Computed values

| Crystal | Space group | Case | Method | Remark | Result |
|---|---|---|---|---|---|
| reactant complex of the gas-phase protolysis Ni(dmap)2 + CH3OH → Ni(CH3O)(dmap) + Hdmap | - | singlet; Hdmap: 1-dimethylamino-2-propanol, dmap: 1-dimethylamino-2-propoxide | r2SCAN-D4//ωB97X-D3(BJ) | not checked against measurements | relative enthalpy at 298 K (vs. separated reactants) -47.0 kJ/mol |
| Ti at the [1$\bar{1}$0]-tilt Σ3 (111) symmetric grain boundary in bcc W | - | substitutional at W site, 1.44 solute atoms/nm² | LAK + Landauer transport | the same calculation in r2SCAN missed its lab check on pure metals' clean boundaries; the solute hardly binds there; the solute's site lies off the boundary plane; the functionals differ widely on the added resistance; may not be converged | impurity-induced excess boundary resistance (resistance × area) -0.050 fΩ m²; AR 1.63 fΩ m²; 1 − T̄ (T̄ = mean electron transmission probability) 54.5 %; conductance per area from the Landauer formula 0.3352 ×10¹⁵ S/m² |
| the gas-phase ligand exchange SiH2ClCH2CH3 + Zn(C2H5)2 → SiH2(CH2CH3)2 + Zn(C2H5)Cl | - | - | PW6B95-D3(BJ)//ωB97X-D3(BJ) | not checked against measurements | H(TS) − H(separated reactants) at 298 K on the singlet (S = 0) surface 82.4 kJ/mol |
| reaction Ru(CH3)Cp(CO)2* → Ru(CH2)Cp(CO)2* + H* on Ru(0001) precovered with 10.1 O per nm² | - | lateral cell area: 1.59 nm² | harmonic transition-state theory on RPBE//rev-vdW-DF2 | any barrier to entering the layer is left out; may be too fast, as any rise to the separated fragments isn't counted | log10 of the reactive sticking coefficient at 300 °C, neglecting site blocking by the layer -21.1 |
| Ru at the Σ9 (221)[1$\bar{1}$0] symmetric tilt grain boundary in fcc Ir | - | GB solute coverage = 1.13 atoms nm⁻² | RPBE | the same calculation in r2SCAN missed its lab check | energy change on moving the solute from its most stable bulk Ir site to the most stable segregation site (negative if bound) -0.05 eV |
| gaseous Y(allyl)3⁺ | - | doublet, cation of: tris(allyl)yttrium | ωB97X-D3(BJ) | - | shortest Y–C bond length (central atom to ligand) 2.407 Å; longest center-to-ligand Y–C distance 2.895 Å; smallest allyl-Y-allyl angle 113 degrees; largest allyl-Y-allyl angle 124 degrees |
| stibnite diantimony trisulfide | - | S-site Cl, Wyckoff position 4c, 3-fold coordinated by Sb, mean distance 2.75 Å, elemental reservoirs | r2SCAN+rVV10 with HSE06 band edges | not checked against measurements | formation energy ΔE$_f$ with the Fermi level at the center of the bandgap -0.94 eV; stable charge state q at midgap E$_F$ 1 e |
| a single Nb adatom on Al(111) | - | - | transition-state theory on PBEsol with r2SCAN+rVV10's prefactor | the same calculation in r2SCAN+rVV10 missed its lab check on barriers; functionals disagree on its spin | per-path rate constant for hopping in the lowest-barrier direction at 25 °C 3.1e+10 s⁻¹; per-path rate constant for hopping in the lowest-barrier direction at 100 °C 7.5e+10 s⁻¹ |
| hydroxylated α-cristobalite SiO$_2$(101) (single silanols, 4.9 OH/nm²) | - | band of the symmetric N-C stretch of CH3 bonded to N (mixed with the N-N stretch of NH bonded to Hf and N; one mode per cell) at the reacting site after the step O-HfCl3* + Me2NNH2 → O-HfCl2(NHNMe2)* + HCl (earlier: HfCl4 binds at O-H and loses Cl as HCl), A$_{cell}$ = 1.6 nm² | r2SCAN+rVV10 | such values missed their lab check in r2SCAN+rVV10; the product may have lower forms | harmonic vibrational wavenumber ν̃ 828 cm-1; harmonic wavenumber after deuteration (H → D) 761 cm-1 |
| reaction Ti(N(CH3)2)3Cp(g) + (CH3)3CNH2(g) → TiN(s) + CpH(g) + CH3C(CH2)CH3(g) + 3 CH3NCH2(g) + 5/2 H2(g) | - | - | RPBE//rev-vdW-DF2 | this method missed its lab check, putting depositions too far uphill | electronic energy change of the reaction, ΔE 2.75 eV; reaction Gibbs energy at 200 °C with all gaseous species at partial pressures of 1 bar -1.96 eV; reaction Gibbs energy at 300 °C with all gaseous species at partial pressures of 1 bar -2.75 eV; reaction Gibbs energy at 400 °C with all gaseous species at partial pressures of 1 bar -3.55 eV |
| CH$_3$OH* → CH$_3$* + OH* on N(CH$_3$)$_2$-precovered Mo(321) (3.6 N(CH$_3$)$_2$/nm²) | - | lateral cell area: 1.11 nm² | r2SCAN+rVV10//rev-vdW-DF2 | not checked against measurements | reaction energy with each species adsorbed separately -2.45 eV |
| wurtzite aluminium nitride | - | complex formed by Al-site Li and Al-site Ca, charge 0, spin 1/2, about C1 symmetry, nucleus: Ca with 5 N at 2.21 to 2.89 Å, part of the defect, 2.48 Å from the atom with the most spin | r2SCAN on HSE06 geometries | the isotropic part lacks core polarization | ⁴³Ca Fermi contact coupling -4.71 MHz; anisotropic ⁴³Ca hyperfine constant b (A∥ = a + 2b) -1.59 MHz |
| anatase titanium(IV) oxide | - | Ti-site Cu, net magnetization 2 μB (q = -1), 1 μB (q = -2) | HSE06 | - | charge-state transition level (−/2−) referenced to the VBM 1.64 eV; charge-state transition level (−/2−) under the CBM 2.04 eV |
| substitutional hafnium on an ruthenium site in a-Ru$_{72}$B$_{28}$ | - | mean of the per-site values | r2SCAN | this method missed its lab check; a learned potential made the glass; some hops differ from the host atom's; only 1 site gave a value; sites were chosen for an easy hop of the host's atom | vacancy-mechanism activation energy referenced to Ru self-diffusion, ΔE$_m$ − E$_b$ with E$_b$ positive for attraction -1.49 eV |
| pristine monoclinic HfO$_2$(001) | - | C atom (bonded to H and 2 C; one of 5 alike) of intact adsorbed aniline, adsorbed at a surface density of 0.95 × 10¹⁴ per cm² | HSE06 ΔSCF on r2SCAN+rVV10 geometries | not checked against measurements; the surface is metastable, as it has a lower form | C 1s core-level shift (CLS) vs. C bonded to H and 2 C in gas-phase aniline, averaged over 5 such atoms 0.42 eV |
| a 3-atom Zn cluster on Cu(111) | - | lowest form found, unreacted with the surface | r2SCAN+rVV10 | this method missed its lab check | energy gain per atom on clustering of isolated adatoms (positive if clustering is favorable) 0.09 eV; adatom detachment energy (one atom, final state an isolated adatom) 0.27 eV; E$_{form}$ per atom (vs. bulk metal) 0.08 eV; binding energy per atom relative to free atoms (positive = bound) 1.61 eV |
| Si$_3$N$_4$/Al$_{0.25}$Ga$_{0.75}$N system (polar Al$_{0.25}$Ga$_{0.75}$N orientations) | - | N atom (bonded to 1 H at 1.02 Å and 2 Si at 1.69 to 1.72 Å; 2.8 Å from the defect's centre; 2.8 Å into the amorphous Si3N4 from the interface at the metal face (0001) of Al0.25Ga0.75N) at an N dangling bond (backed by two Si and one Ga) (charge -1; 1.1 Å into the amorphous Si3N4 from the interface at the metal face (0001) of Al0.25Ga0.75N) in a stack | r2SCAN ΔSCF on HSE06 geometries | atoms' shifts narrowly missed their lab check; one small model of the interface; includes this model's interface dipole | N 1s binding energy shift referenced to the average in the interior of defect-free Al$_{0.25}$Ga$_{0.75}$N -0.28 eV |
| clean Y$_2$O$_3$(111) surface of the bixbyite phase | - | reaction YCl3(TMEDA)* + 3 H* (on O) → Y vacancy holding 3 H + YCl3(TMEDA)(g) (TMEDA = tetramethylethylenediamine) at a top Y atom (originally bonded to 5 O), A = 1.94 nm² per surface cell | ωB97M-V//r2SCAN+rVV10 | not checked against measurements; a state may be metastable | E$_{des}$(etch product) 6.57 eV |
| silicon (111) capped with CH$_3$, one group per top silicon atom | - | one impact of a neutral 25 eV Ar atom, incident along the normal, on a line that passes 1.03 Å from H 2.3 Å above the top and 1.30 Å from H 2.3 Å above the top, slab at 0 K, at the moment of the greatest force on the projectile | r2SCAN | not checked against measurements; one trajectory, not a mean | system potential energy measured from that of the unperturbed target and the free projectile 16.61 eV |
| Be on W's site in amorphous W2C | - | mean over sites | r2SCAN | not checked against measurements; a learned potential made the glass; sites were chosen for an easy hop of the host's atom | migration barrier into a neighboring W vacancy 0.37 eV |
| reaction Rh(Cp)* + O* → Rh* + cyclo[CH(O)CHCHCHCH]* on Rh(100) | - | - | r2SCAN+rVV10//rev-vdW-DF2 | the same calculation in rev-vdW-DF2 missed its lab check | activation energy relative to the separately adsorbed reactants 1.93 eV |
| monolayer Sn$_2$STe in the SnS structure, Sn and S on top, Sn and Te at the bottom | - | in a form that is relaxed from a start with the two planes slid opposite ways, and the metals close together between the chalcogens, on the polar form's lattice | PBEsol | not checked against measurements | relative energy E$_{rel}$ with the polar configuration as reference 91.41 meV per 4-atom cell |
| interstitial H defect in the near-interface region of a HfO$_2$/SiO$_2$/Si$_{0.75}$Ge$_{0.25}$(001) stack with the Si$_{0.75}$Ge$_{0.25}$ strained to match Si | - | 1.4 Å into the amorphous SiO2 from interface 4, the lower (001) face of Si0.75Ge0.25 against SiO2, bonded to 1 Si at charge +1, bonded to 1 Si at charge -1, Fermi level at the VBM of Si0.75Ge0.25, against H2 molecules | r2SCAN | one site in one model; its rebonding leaves an atom further out short of a bond; not checked against measurements | ΔH$_f$ (q = +1) 0.91 eV; ΔH$_f$ (q = 0) 0.96 eV; ΔH$_f$ (q = -1) 1.47 eV |
| RuAl(110), terrace coverage 9.0 F/nm² | - | etch step *RuF4 + *F → RuF5(g) (the Ru is an adatom, and takes F from the terrace), A = 1.00 nm² per surface cell | RPBE//r2SCAN+rVV10 | not checked against measurements; its electronic state is in doubt; other bonds change too; r2SCAN+rVV10's magnetism here may be an artefact; the open-shell product is less sure | product desorption energy from the most stable adsorption geometry found 1.80 eV |
| amorphous InGaZnO4 | - | O atom (bonded to 2 Ga and 1 Zn; 2.49 Å from the defect) at an O vacancy with one H 2.4 Å away (charge -1; as H on metal; the missing O was bonded to 3 In and 1 Ga; the metals nearest to the vacant site are Ga at 1.4 Å, In at 1.9 Å, In at 2.1 Å, In at 2.5 Å and Ga at 3.4 Å) | r2SCAN | not checked against measurements; a learned potential made the glass; it may ionize in a larger cell; metals trap two of the electrons, and in HSE06 such forms are almost never as stable as charge +1; without the cell's charged background, about 0.2 eV higher per unit of positive charge; with the core hole its sign may differ | initial-state O 1s core-level binding energy shift relative to the O average in the defect-free film 0.07 eV; O 1s BE shift (initial state only, same atom, defective minus pristine) -0.44 eV |
| Zn4SeS3 | P-43m | Cu on Zn's site, an ordered alloy | HSE06 | this method missed its lab check on levels | ZPL position for electron capture by a center of charge 0 2.07 eV; d$_{FC}$ (electron capture, initial charge state 0) 0.25 eV; average phonon energy for electron capture in charge state 0 29 meV; lower bound on the electron–phonon coupling strength (Huang–Rhys S) for electron capture at defect charge 0 8.5; classical nonradiative multiphonon (NMP) barrier for electron capture in charge state 0 3.36 eV; PL peak position for radiative electron capture by the 0 charge state 1.82 eV |
| wurtzite ZnO with Li on 16.7% of the cation sites and Ga on 16.7% of the cation sites | - | stress-free, one quasi-random Zn32Li8Ga8O48 cell | LDA | not checked against measurements | electromechanical coupling coefficient k_t² 9.6 % |
| wurtzite GaN | P63mc | Al on Ga's site next to Mg on Ga's site, charge 0, spin 1/2, about C1 symmetry, nucleus: Ga with 4 N at 1.91 to 1.96 Å, 5.0 Å from the atom with the most spin | r2SCAN on HSE06 geometries | may not be the lowest state of this charge; not fully relaxed; the cell is far too small for this state | ⁶⁹Ga quadrupole coupling constant -10.7 MHz; atomic spin population (Voronoi partitioning) 0.000 electrons |
| dinickel silicide | Pnma | Ni self-interstitial | PBEsol + transition-state theory with r2SCAN vibrations | the same calculation in r2SCAN missed its lab check on diffusion in compounds | log10 of the defect diffusion coefficient along the c axis in cm²/s at 300 °C -4.5 |
| SiCl$_3$CH$_3$(ads) → CH$_3$(ads) + SiCl$_3$(ads) on NiSi(010) (Ni–Si termination, axis order b < a < c) | - | - | rev-vdW-DF2 | not checked against measurements | reaction energy with each species adsorbed separately -0.90 eV |
| amorphous Ga-Zn-O with Ga:Zn = 2:1 | - | O atom (bonded to 2 Ga and 1 Zn; 2.75 Å from the defect) (the higher in coupling of 2 such) at an O vacancy (charge 0; the missing O was bonded to 3 Ga; nearest metals Ga at 1.4 Å, Ga at 1.6 Å, Ga at 2.0 Å, Zn at 3.4 Å and Ga at 3.5 Å) | r2SCAN | such values missed their lab check; a learned potential made the glass | ¹⁷O quadrupole coupling constant (C_Q) 5.55 MHz; η$_Q$ 0.47 |
| isolated slab with 5 metal-atom layers built from bulk P42/nmc Hf$_{0.5}$Zr$_{0.5}$O$_2$ in the (101) orientation | - | cations ordered in alternating Hf and Zr planes, 4 H$_2$O added to each face of the 45 Å² surface cell, Miller indices for a 3.6 × 3.6 × 5.2 Å cell | one-shot HSE06 on r2SCAN+rVV10 orbitals and geometries | the same calculation in r2SCAN+rVV10 missed its lab check; the bare film is only metastable; it may have no barrier to the lower form; only metastable | ΔE$_{ads}$ per H$_2$O vs. the bare slab (exothermic if negative) -0.955 eV |